Calculated properties

RPBE at r2SCAN's lattice predicts that an As_{Si}-N_{Si} pair in Si (silicon) (charge 0, C3v symmetry, local vibrational mode: the only one, 2-fold degenerate) has a vibrational wavenumber in the harmonic approximation using a cell with 64 sites and a single k point of 668 cm⁻¹.